[LDA] NbMoCN (R3m): near-Fermi-level density of states (DOS, window half-width ≈ 0.2 eV) = 0.396 states/eV per atom, mean carrier speed at the Fermi energy = 5.193 10⁵ m/s
[r²SCAN] Si10GeC (Cm): V/N = 18.5 Å3/atom
[MS0] Sr3Hf3Sb2P4 (#2), on the lattice of Ba3Hf3Sb2P4: near-Fermi-level density of states (DOS, window half-width ≈ 0.4 eV) = 0.164 states/eV per atom
[GGA-PBEsol] MgPtRhIn (#216) (remark: without LO-TO splitting): highest optical phonon frequency at Γ = 277 1/cm
[MS-B86bl] InGa3P3As (Amm2), +1% uniaxial strain along [001], other dimensions held: calculated lowest direct bandgap = 1.020 eV
[PET-OMat-S (machine-learned potential)] AgNiP (#216): V/N = 15.2 Å3/atom
[r²SCAN] KHS (#11), +2.4% biaxial strain in the (001) plane: energy difference ΔE with respect to the unstrained lattice = 3.089 meV atom⁻¹, average in-plane stress (σxx + σyy)/2 (tensile > 0) = 0.835 GPa
[PET-OMat-S (machine-learned potential)] MgZrCu (#129): wavenumber of the lowest-lying optical phonon at the Brillouin zone centre (negative if imaginary) = 91.42 1/cm